* Zn4In4GaGe3 (P1): HSE06 (remark: doubtful: the reference from which the result counts may be unsound) ZnInGa–ZnInGe mixing energy (C2/m endmembers as reference) -1.663 meV per atom